{"formula": "InGaN2", "sg": "No. 156", "case": "+1% (0001) biaxial strain", "xc": "PET-OMat-S (machine-learned potential)", "ΔE vs. the undeformed cell [meV/atom]": 2.494, "mean in-plane normal stress in the tension-positive convention [GPa]": 2.782}
{"formula": "SnSi3C4", "sg": "No. 156", "case": "+0.75% (0001) biaxial strain", "xc": "GFN1-xTB (tight binding)", "ΔE vs. the undeformed cell [meV/atom]": 2.003, "mean in-plane normal stress in the tension-positive convention [GPa]": 3.592}